DFT results

Formula  Space group  System  Theory  Work function [eV]
monoclinic Sr-Ir-Al compound Sr2Ir2Al(110) surface  C2/c  -  GGA-PBE  2.43
monoclinic radium nickel silicide RaNiSi(110) surface  C2/m  no spin  r²SCAN  1.82
tetragonal Ca-Hf-Pt compound CaHf2Pt2(001) surface  I4/mmm  -  r²SCAN  1.91
orthorhombic barium platinum oxide Ba3PtO(121) surface  Pnma  -  r²SCAN+rVV10  2.45